Computed values

crystal & space group & system & theory & median mean free path Λ of thermal energy carriers [nm] & v$_{median}$ of heat-carrying phonons [km s⁻¹] & median relaxation time of heat-carrying phonons [ps] \\
\hline
AgCr4SnSe8 & F-43m & at 300 K & r²SCAN & 59 & 1.8 & 24 \\
K2LaCl5 & Pnma & at 300 K & r2SCAN+rVV10 & 11 & 1.8 & 5.6 \\
orthorhombic Ti$_3$O$_3$N$_2$ & Cmcm & at a temperature of 300 K & r²SCAN & 56 & 4.3 & 9.2 \\
orthorhombic Ba$_3$CoRu$_2$O$_9$ & Cmcm & at a temperature of 600 K & r2SCAN+U & 10 & 2.6 & 3.6 \\
Mn2PS6 & P-31m & at 300 K & r2SCAN+rVV10 & 70 & 3.7 & 16 \\
cubic Ba$_4$SiP$_4$ & P$\bar{4}$3n & at a temperature of 600 K & r2SCAN+rVV10 & 44 & 2.1 & 20 \\
monoclinic Sr$_2$Ag(BO$_3$)$_2$ & C2/m & at a temperature of 600 K & r²SCAN & 3.9 & 2.4 & 1.5 \\
rhombohedral ordered Mg$_{0.5}$Hg$_{0.5}$O & R$\bar{3}$m & at a temperature of 300 K & r²SCAN & 40 & 3.9 & 15 \\
monoclinic ordered Sc$_2$Se$_{0.5}$S$_{2.5}$ & C2/m & at a temperature of 600 K & r²SCAN & 12 & 2.6 & 4.3 \\
alpha-Sr$_2$Cu(BO$_3$)$_2$ & - & at a temperature of 300 K & r²SCAN & 28 & 2.6 & 9.2 \\
tetragonal Ca$_2$ZnN$_2$ & I4/mmm & at a temperature of 300 K & r²SCAN & 29 & 3.3 & 8.1 \\
MgFeTi4O10 & Amm2 & at 600 K & r2SCAN+U & 23 & 3.9 & 4.5 \\
tetragonal ZnV$_2$O$_4$ & I4$_1$/a & at a temperature of 600 K & r2SCAN+U & 63 & 3.6 & 15 \\
NaZnHP2O7 & P-1 & at 300 K & r²SCAN & 11 & 3.0 & 3.2 \\
rhombohedral Sr$_2$Re$_6$S$_{11}$ & R$\bar{3}$c & at a temperature of 300 K & r²SCAN & 51 & 2.0 & 23 \\
orthorhombic Sc$_3$GaO$_6$ & Cmc2$_1$ & at a temperature of 300 K & r²SCAN & 21 & 3.9 & 4.2 \\